DFT results

According to HSE06 hybrid DFT, trigonal ZrMgSb2 [P-3m1] has a calculated VBM–CBM gap of 0.0 eV.

According to N12, the (100) surface of tetragonal WZn2MgN4 [I-42m] (9.4 Å thick film) has a CBM depth below vacuum of 5.1 eV.

According to r2SCAN meta-GGA, a neutral Ga vacancy in Ga2SiTe [I-42d] (64-atom cell) has a maximum host-atom displacement Δr_max of 0.736 Å.

According to vdW-DF2, monoclinic Fe3Ru6TiHf2C3 [C2/m] (remark: doubtful: it includes the strain energy of another functional's geometry) has a heat of formation of -0.2 eV/atom.

At the PET-OMat-S (machine-learned potential) level, a neutral Ag vacancy (12-fold site) in MgAg5Zn [P4/mmm] (28-atom cell, from the pure elements) shows an energy of formation of 0.9 eV.

According to r2SCAN meta-GGA, La3LuCr4C2Si4 [Amm2] has a mean atomic volume of 18 A^3/atom.

According to HSE06 hybrid DFT, a Zr-on-Sc substitution (site 1 of 2) in orthorhombic Sc3YSb4 [Cmmm] (substitution level 1/12) has a density of states N(E) averaged over approximately E_F ± 0.4 eV of 0.153 states/eV per atom.

At the M08-HX level, a Cl-on-Se substitution (site 1 of 2) in trigonal ordered HfS1.6Se0.4 [P3m1] (substitution level 1/6) shows a calculated highest occupied to lowest unoccupied eigenvalue gap of 0.000 eV.

At the HSE06 hybrid DFT level, the (001) surface of tetragonal Pt8W [I4/mmm] (3.9 Å thick film) shows a calculated VBM–CBM gap of 0.0 eV.

According to SevenNet-0 (machine-learned potential), rhombohedral LaCaPTe [R3m] has a mean atomic volume of 30 A^3/atom.

At the DFT (PBEsol) level, a neutral missing La atom (9-fold site) in tetragonal W2La3N6 [I4/mmm] (supercell size: 33 atoms) shows a density of states N(E) averaged over approximately E_F ± 0.4 eV of 0.306 states/eV per atom.

At the rVV10 level, a P-on-S substitution (site 3 of 3) in rhombohedral In2Sb2S3Te3 [R3m] (substitution level 1/12) shows an energy of substitution of 1.6 eV.

At the HSE06 hybrid DFT level, YRuZn2 [I4/mmm] shows a density of states N(E) averaged over approximately E_F ± 0.2 eV of 0.285 states/eV per atom and a ⟨v_F⟩ of 7.698 10⁵ m/s.

At the N12-SX level, a nanosheet of copper metagermanate shows a calculated widest DOS gap near the Fermi level E_F of 3.598 eV, a calculated highest occupied to lowest unoccupied eigenvalue gap of 3.598 eV and a highest spin magnetic moment among all atomic sites of 0.736 Bohr magnetons.

At the DFT (PBEsol) level, the (010) surface of orthorhombic LiCs2Sb [Cmcm] (17.5 Å thick film) shows an E_surf of 0.4 J m⁻².

At the r2SCAN+rVV10+SOC level, trigonal PtSnHfS6 [P312] (remark: doubtful) shows a direction-averaged hole mass m_h (harmonic mean) of 1.215 mₑ.